At the CCSD(T)//ωB97X-D3(BJ) level, the dipolar dissociation (DD) channel e⁻ + IrOF2 → F⁻ + [IrOF]⁺ + e⁻ (gas phase) (remark: not checked against measurements; some of this molecule's thresholds have a large triples correction) shows a thermochemical onset at 0 K of 10.33 eV. According to B2GP-PLYP-D3(BJ)//ωB97X-D3(BJ), the gas-phase dissociative ionization e⁻ + AsH2(OMe) → AsH2⁺ + OCH3 + 2 e⁻ (remark: not checked against measurements) has a thermochemical onset at 0 K of 12.18 eV. According to ωB97M-V//ωB97X-D3(BJ), the gas-phase dissociative ionization e⁻ + ClO3 → ClO2 + O⁺ + 2 e⁻ (remark: not checked against measurements) has a thermochemical onset at 0 K of 15.30 eV. At the optB86b-vdW level, a 3-layer stack of GaSe in AbbA BccB AbbA stacking (sites labeled bottom to top, uppercase for anions and lowercase for cations) (remark: not checked against measurements) shows an energy of the valence band top measured from the vacuum level above of -5.470 eV and a conduction band minimum relative to the top vacuum level of -4.240 eV. At the HSE06 level, NiAs-type NbS (cell and coordinates from the r²SCAN meta-GGA) (remark: the lattice has imaginary phonons at 295 K in one or more functionals) shows a (ρ₀λ)_a, constant mean free path of 7.33 ×10⁻¹⁶ Ω m², a (ρ₀λ)_c, constant mean free path of 9.32 ×10⁻¹⁶ Ω m² and a resistivity × mean free path (constant MFP, based on direction-averaged conductivity) of 7.89 ×10⁻¹⁶ Ω m². According to ωB97M-V//ωB97X-D3(BJ), the gas-phase dissociation Ru(OAc)2⁻ → Ru(OAc) + OAc⁻ (remark: not checked against measurements) has a ΔE_diss(0 K) of 2.48 eV. According to rev-vdW-DF2, the cyclopentadienyl detachment step on Al–Ir-terminated IrAl(110) (Al(N(CH3)2)2(Cp)* → Al(N(CH3)2)2* + (Cp)*) (remark: the barrier may be too low, as DFT didn't follow the whole path) has a TS Al···C distance (bond cleavage) of 2.73 Å, a rigid-slab imaginary frequency at the first-order saddle point, given as a positive number of 144 1/cm, a net Bader charge on the adsorbate in the activated complex of 0.26 e and a ZPE(TS) − ZPE(reactant state) of -0.02 eV. According to RPBE//rev-vdW-DF2, the surface step SiCl(ads) → Cl(ads) + Si(ads) on Mo5Si3(110) with Si termination (remark: the saddle is mainly another motion than the bond's breaking) has an activation energy from the adsorbed reactant of 0.93 eV.